YPd2Ga in Pnma, (100) surface, 10.9 Å film / SevenNet-l3i5 (machine-learned potential) / specific surface energy: 1.20 J/m²
Rb2CaMgSb2 in P-4m2, neutral vacant Sb site (VSb), 24-site supercell / DFT-LDA (remark: doubtful) / net spin magnetisation per cell: 0.319 Bohr magnetons / maximum spin magnetic moment on a single atom: 0.067 Bohr magnetons
SrMg6Zn4 in P-6m2, neutral Zn vacancy (8-fold site), 33-atom cell / optB88-vdW / DOS near EF (about ±0.4 eV): 0.403 states/eV per atom
Cs4RbCuSb2 in R-3m, neutral Cu-on-Sb antisite, 32-atom cell / r²SCAN+D3(BJ) / net spin magnetisation per cell: 2 Bohr magnetons / maximum spin magnetic moment on a single atom: 0.069 Bohr magnetons
BaY2NiO5 in Immm, (100) surface, 3.7 Å film / GGA-PBEsol (remark: not the ground state) / E_vac − E_VBM: 3.56 eV
Mo2Sb3 in C2/m, Bi substituting for Sb (site 3 of 3), 1 in 18 / HSEsol (remark: doubtful: the average over energy may be far from the value at the Fermi level itself, and can even change the other way) / DOS near EF (about ±0.4 eV): 0.328 states/eV per atom
CsTlCu2Cl4 in I222, (100) surface, 14.7 Å film / DFT-LDA / conduction band minimum below the vacuum level: 3.18 eV
Ni2Ge in P63/mmc, Pd substituting for Ni (11-fold site), 1 in 24 / HSE06 hybrid DFT / substitution energy: 0.09 eV
AuSnSb in F-43m, neutral Au interstitial, 24-atom cell / DFT-LDA / DOS near EF (about ±0.4 eV): 0.389 states/eV per atom
FeCo4Ni4 in I4/mmm, (001) surface, 5.2 Å film / HISS (remark: doubtful: the run may have ended in a false, metastable or unconverged electronic or spin state) / net spin moment: 1.69 μB per atom
Mo2PtPd6 in C2/m / EAM (force field) (remark: without LO-TO splitting) / ω_max(Γ): 191 cm^-1
BeCd2SeTe2 in Imm2 / TASK / computed bandgap: 2.12 eV
HfZrRuRh in F-43m / HISS+SOC (remark: doubtful) / ⟨vF⟩: 4.686 10⁵ m/s
In3Ga3S2Te4 in Cm, 2D form, 2 layers thick / rVV10 / electron effective mass m*: 0.29 mₑ
YScInAl in F-43m, (110)-oriented surface, 12.5 Å thick film / v2-sregTM / computed bandgap: 0.00 eV
Pt4S3Se5, sheet / r2SCAN meta-GGA (remark: doubtful) / E_vac − E_VBM: 6.03 eV
Zr4AsSe5 in C2/m / HSE06 hybrid DFT / DOS near EF (about ±0.4 eV): 0.309 states/eV per atom
Ca3YAl8 in P3m1, Si substituting for Al (site 3 of 4), 1 in 24 / HSE06 hybrid DFT / DOS near EF (about ±0.4 eV): 0.433 states/eV per atom
Ba2InTe4 in P2_1/m, neutral In antisite on the Te site (InTe) (site 2 of 3), 28-site supercell / BEEF-vdW (remark: doubtful) / DOS near EF (about ±0.4 eV): 0.195 states/eV per atom
BaAu3Si in R3m / PET-OMAD-S (machine-learned potential) / formation enthalpy: -0.54 eV atom⁻¹
Ta5V2C7 in R-3m, P on the C site (P_C) (site 4 of 4), 4.76% P substitution / HSEsol / DOS near EF (about ±0.4 eV): 0.280 states/eV per atom
ZrSnS4 in Cm, sheet, 2 layers / TM / E_vac − E_VBM: 6.63 eV
orthorhombic BiFeO3, (001)-oriented surface, 8.1 Å thick film / HSE06 hybrid DFT (remark: not the ground state; doubtful) / conduction band minimum below the vacuum level: 3.65 eV
ordered Cs0.8K0.2Au in P4/mmm / HSE06 hybrid DFT / electron effective mass m*: 0.27 mₑ